Simulation summary

Formula & Space group & Theory & Result & lab value \\
\hline
Ce$_3$Ni$_2$Ge$_2$N$_3$ & I4/mmm, No. 139 & r²SCAN & cell volume per atom 16 Å³ per atom & - \\
TlPbF$_3$ & Pnma, No. 62 & r2SCAN+rVV10 & ρ$_{calc}$ 8.43 g/cc; formation energy with respect to competing phases 49 meV/atom; E$_{coh}$ per atom 3.88 eV atom⁻¹ & - \\
NaGeH3 & R3m & r²SCAN & magnetic moment 0.0 Bohr magnetons per atom & - \\
Ti$_2$MoCu$_2$ & I4/mmm, No. 139 & r²SCAN & magnetic moment 0.0 Bohr magnetons per atom & - \\
BaMg$_3$In & I4mm, No. 107 & r²SCAN & magnetic moment 0.0 Bohr magnetons per atom & - \\
PtSn2S6 & P-31m & r²SCAN & ρ$_{calc}$ 4.88 g/cc; E$_{coh}$ per atom 3.84 eV atom⁻¹ & - \\
Cr$_2$MoO$_5$(OH) & Pmn2$_1$, No. 31 & r2SCAN+U & largest local moment 2.44 μ_B; volume magnetization μ$_{0M}$ 0.84 T; energetic preference for ferromagnetism over the lowest-lying alternative ordering 19 meV per magnetic atom & - \\
Ag3VO4 & I-42d & HSE & theoretical smallest direct band-gap energy E$_g$,dir 2.33 eV & - \\
CsCr3Sb5 & Amm2 & r²SCAN & largest local moment 3.05 μ_B; volume magnetization μ$_{0M}$ 0.00 T; Fermi-level spin polarization magnitude 0.0 %; energetic preference for ferromagnetism over the lowest-lying alternative ordering -171 meV per magnetic atom & - \\
RuAsTe & P2$_1$/c, No. 14 & r²SCAN & ρ$_{calc}$ 8.43 g/cc; formation energy with respect to competing phases -50 meV/atom; E$_{coh}$ per atom 4.29 eV atom⁻¹ & density 8.58 g/cm³ (arsenopyrite type, 298 K, X-ray density) \\
Ba2MnO2(CO3) & Pc & r²SCAN & ρ$_{calc}$ 5.24 g/cc; formation energy with respect to competing phases 82 meV/atom; E$_{coh}$ per atom 5.62 eV atom⁻¹ & - \\
CuGe$_4$P$_3$ & P222$_1$, No. 17 & mBJ & theoretical offset of the smallest direct gap above E$_g$ from the modified Becke–Johnson (mBJ) potential 0.00 eV & - \\
Os$_2$TaIn & Fm-3m, No. 225 & HSE & theoretical E$_g$ 0.2 eV & - \\
Tl$_2$HgO$_2$ & C2/m, No. 12 & r2SCAN with spin-orbit coupling & valence-band-edge spin splitting calculated with r²SCAN 0.000 meV; Rashba parameter at the VBM (r2SCAN) 0.00 eV Å; CB-edge spin splitting Δ$_c$ from r2SCAN 0.000 meV; r²SCAN conduction-band-edge Rashba constant 0.00 eV Å; valence-band-edge valley splitting calculated with r²SCAN 0.000 meV & - \\
aluminum oxyiodide (AlOI) & Pmmn, No. 59 & HSE & theoretical smallest direct band-gap energy E$_g$,dir 3.09 eV; theoretical band gap including spin-orbit coupling 3.07 eV & - \\
K$_5$CuSb$_2$ & R-3m, No. 166 & r2SCAN+rVV10 & cell volume per atom 35 Å³ per atom & - \\
MgTl3 & Pm-3m & r²SCAN & cell volume per atom 27 Å³ per atom & - \\
LuYH$_3$ & Fd-3m, No. 227 & PBEsol, harmonic & softest optical mode frequency at q = 0 in GGA-PBEsol (negative if unstable) 55 cm-1; highest zone-centre vibrational frequency in PBEsol neglecting LO–TO splitting 1161 cm-1; PBEsol-calculated frequency of the lowest-lying cell-doubling phonon (negative for an unstable mode) 58 cm-1; GGA-PBEsol frequency of the leading phonon instability (negative, 0 if absent) 0 cm-1; maximum phonon frequency (PBEsol) 1161 cm-1; average phonon frequency (PBEsol) 675 cm-1 & - \\
EuTaO₂N & Pmma & r²SCAN & formation enthalpy -2.7 eV atom⁻¹ & - \\
YMnSnO & P2$_1$/m, No. 11 & r²SCAN & formation enthalpy -1.7 eV atom⁻¹ & - \\
CsUO$_3$I & Cmcm, No. 63 & r²SCAN & cell volume per atom 27 Å³ per atom & - \\
Na$_2$CdI$_4$ & I-42m, No. 121 & HSEsol & cell volume per atom 46 Å³ per atom & - \\
CaSb2O4 & I4/mmm & HSE & theoretical smallest direct band-gap energy E$_g$,dir 2.16 eV & - \\
Ca$_3$Nd$_2$Ir$_3$O$_{12}$ & P-62m, No. 189 & GGA-PBE & ρ$_{calc}$ 7.61 g/cc; formation energy with respect to competing phases 4 meV/atom; DOS at E$_F$ 0.31 per eV per atom & - \\